a free pair of neutral iron and silver atoms (lowest-energy electronic state found) was studied in scalar-relativistic r2SCAN, where its highest occupied molecular orbital (HOMO) energy at r = 1.3 Å equals -4.05 eV, its highest occupied molecular orbital (HOMO) energy at r = 1.4 Å equals -3.40 eV, its highest occupied molecular orbital (HOMO) energy at r = 1.5 Å equals -3.85 eV, its highest occupied molecular orbital (HOMO) energy at r = 1.6 Å equals -3.95 eV, its highest occupied molecular orbital (HOMO) energy at r = 1.8 Å equals -4.08 eV and its highest occupied molecular orbital (HOMO) energy at r = 2 Å equals -3.43 eV.
an isolated pair of neutral Ca and Se atoms (lowest electronic state found) was studied in scalar-relativistic r2SCAN, where its highest occupied molecular orbital (HOMO) energy at r = 1.2 Å equals -2.55 eV, its highest occupied molecular orbital (HOMO) energy at r = 1.3 Å equals -3.14 eV, its highest occupied molecular orbital (HOMO) energy at r = 1.4 Å equals -3.03 eV, its highest occupied molecular orbital (HOMO) energy at r = 1.5 Å equals -3.12 eV, its highest occupied molecular orbital (HOMO) energy at r = 1.6 Å equals -3.17 eV and its highest occupied molecular orbital (HOMO) energy at r = 1.8 Å equals -3.75 eV.
a free pair of neutral neon and calcium atoms (lowest-energy electronic state found) was studied in scalar-relativistic r2SCAN, where its highest occupied molecular orbital (HOMO) energy at r = 0.4 Å equals -4.33 eV, its highest occupied molecular orbital (HOMO) energy at r = 0.45 Å equals -2.93 eV, its highest occupied molecular orbital (HOMO) energy at r = 0.5 Å equals -4.00 eV, its highest occupied molecular orbital (HOMO) energy at r = 0.6 Å equals -3.51 eV, its highest occupied molecular orbital (HOMO) energy at r = 0.7 Å equals -2.75 eV and its highest occupied molecular orbital (HOMO) energy at r = 0.8 Å equals -2.12 eV.
an isolated pair of neutral S and Mn atoms (lowest electronic state found) was studied in scalar-relativistic r2SCAN, where its highest occupied molecular orbital (HOMO) energy at r = 1.1 Å equals -5.04 eV, its highest occupied molecular orbital (HOMO) energy at r = 1.2 Å equals -4.66 eV, its highest occupied molecular orbital (HOMO) energy at r = 1.3 Å equals -4.63 eV, its highest occupied molecular orbital (HOMO) energy at r = 1.4 Å equals -4.73 eV, its highest occupied molecular orbital (HOMO) energy at r = 1.5 Å equals -4.89 eV and its highest occupied molecular orbital (HOMO) energy at r = 1.6 Å equals -5.05 eV.